Calculated properties

Cl as an interstitial at the interface of NiSi0.5Ge0.5(010) on Si0.5Ge0.5(001), 1.62×10¹⁴ per cm²
functional: DFT-HSE06
remark: a lone dopant may differ; an idealized interface; the same calculation in r2SCAN failed its lab check
segregation energy (from the interior of Si0.5Ge0.5): -1.50 eV
segregation energy (from the interior of NiSi0.5Ge0.5): -2.71 eV
partition energy (inside NiSi0.5Ge0.5 less inside Si0.5Ge0.5): 1.21 eV
shift of the electron barrier (doped less clean): -0.21 eV

Pu2C3-type yttrium sesquicarbide (110) on tetragonal lead titanate (100)
functional: r2SCAN+rVV10
remark: this method failed a lab check: work of separation
work of separation: 2.94 J/m²

PtTe2 on 3C-SiC(110)
functional: r2SCAN with HSE06 band edges
remark: this method failed its lab check
electron barrier: 0.71 eV
hole barrier: 1.51 eV

trigonal germanium dioxide (10-10) on benitoite-type BaTiSi3O9(11-20)
functional: r2SCAN+rVV10 with HSE06 band edges
valence offset (film less substrate): -0.52 eV
conduction offset (film less substrate): -0.16 eV

vertical palladium disulfide/molybdenum diselenide heterostructure of monolayers
functional: HSE06 with r2SCAN's spin-orbit shift
computed lower sheet's gap: 1.795 eV
computed upper sheet's gap: 2.214 eV

L12 trinickel silicide (110) on orthorhombic lanthanum indate (001)
functional: r2SCAN+rVV10
remark: this method failed a lab check: work of separation
work of separation: 2.43 J/m²

wurtzite-stannite copper zinc silicon sulfide (010) on cubic lead sulfide (111)
functional: r2SCAN+rVV10 with HSE06 band edges
valence offset (film less substrate): -1.66 eV

NbCr2 in contact with Ga2AsSb(001)
functional: DFT-r2SCAN
interface energy: 0.66 J/m²

α-In2Se3 monolayer (octahedral indium down) in contact with chromium(100)
functional: r2SCAN+rVV10 with HSE06 band edges
remark: the sheet didn't stay whole; this method failed a lab check: a barrier's change between two contacts, against spectra
electron barrier: 0.241 eV
hole barrier: 1.296 eV

vertical ZrSSe/tin diselenide heterostructure of monolayers
functional: r2SCAN+rVV10
binding energy: 13.30 meV/Å²
spacing: 3.466 Å
interface dipole: 0.07 eV

In0.75Ga0.25As/GaAs0.375Sb0.625 on InP(001)
functional: HSE06 with spin–orbit coupling
electron barrier from the first layer into the second: 0.633 eV
hole barrier from the first layer into the second: -0.433 eV
computed first layer's gap: 0.448 eV
computed second layer's gap: 0.648 eV

cubic SrPd2(110) on cubic magnesium germanide (110)
functional: r2SCAN+rVV10
remark: this method failed a lab check: work of separation
work of separation: 2.05 J/m²

Cmcm CaTi2O4(001) on Fm-3m LaMg3(110)
functional: r2SCAN+rVV10
work of separation: 1.68 J/m²
shortest distance across: 2.01 Å
contact potential: -0.76 eV

tetragonal zinc phosphide (001) with a cubic TmMg(100) overlayer
functional: r2SCAN+rVV10 with HSE06 band edges
remark: this method failed a lab check: a barrier's change between two metals on one substrate; 4f levels left out
electron barrier: 0.36 eV
hole barrier: 0.81 eV

a-Zr0.7Si0.3O1.71N0.19/4H-SiC interface
functional: r2SCAN with hybrid band edges
remark: a learned potential made the glass; this method failed a lab check: barrier for electrons
electron barrier: 0.722 eV

β-(Al0.25Ga0.75)2O3/β-(Al0.625Ga0.375)2O3 heterojunction on a (−201) β-Al1.25In0.25Ga0.5O3 substrate
functional: a dielectric-dependent hybrid with spin–orbit coupling
electron barrier from the first layer into the second: 0.717 eV
computed first layer's gap: 5.535 eV
computed second layer's gap: 6.499 eV

largely disordered Ba3Lu on amorphous ZrO2 with 4.5 O/nm² between them
functional: r2SCAN with HSE06 band edges
remark: a learned potential made the glass; doubtful
hole barrier: 4.412 eV

tetragonal copper gallium sulfide (110) on cubic aluminum phosphide (110)
functional: r2SCAN+rVV10 with HSE06 band edges
remark: this method missed its lab check
conduction offset (film less substrate): 0.20 eV

YGe in contact with c-BN(001)
functional: DFT-r2SCAN
interface energy: 2.84 J/m²

tetragonal magnesium silicon arsenide (110) on tetragonal cadmium silicon arsenide (110), lattice match 2
functional: DFT-HSE06
remark: this method missed its lab check
valence offset (film less substrate): -0.32 eV
conduction offset (film less substrate): -0.03 eV

Mg3La in contact with AlGaN2(000-1)
functional: DFT-r2SCAN
interface energy: -0.12 J/m²

crystalline molybdenum/a-ZrO2 interface, with 2 O/nm² at the interface
functional: DFT-r2SCAN
remark: a learned potential made the glass
work function of the parted electrode: 4.888 eV
unrelaxed work of separation: 2.444 J/m²

Ge/Si(110) heterostructure with an interfacial Ge or Si atom replaced by Al, 1.59×10¹⁴/cm²
functional: DFT-HSE06
segregation energy (from the interior of Si): -0.59 eV
segregation energy (from the interior of Ge): 0.07 eV
partition energy (inside Ge less inside Si): -0.66 eV

F-43m CuI(100) on I-42d CuAlTe2(001), fit 3
functional: r2SCAN+rVV10
remark: not checked against measurements
valence offset (film less substrate): 0.27 eV
conduction offset (film less substrate): 0.24 eV